DFT results

Q: What does ωB97M-V//ωB97X-D3(BJ) give for gaseous RuO(HCOO)F3?
A: The ground-state spin multiplicity is 1.

Task: estimate the ωB97M-V//ωB97X-D3(BJ) result for gaseous IrH(OH)Cl3.
Answer: ground-state spin multiplicity 3

Task: estimate the ωB97M-V//ωB97X-D3(BJ) result for gaseous W(CH3CH(CH3)O)Br4.
Answer: ground-state spin multiplicity 2

Q: What does ωB97M-V//ωB97X-D3(BJ) give for gaseous MoCl2I3?
A: The ground-state spin multiplicity is 2.

Q: What does ωB97M-V//ωB97X-D3(BJ) give for gaseous Co(EtCp)(OH) (name: (ethylcyclopentadienyl)(hydroxo)cobalt)?
A: The ground-state spin multiplicity is 4.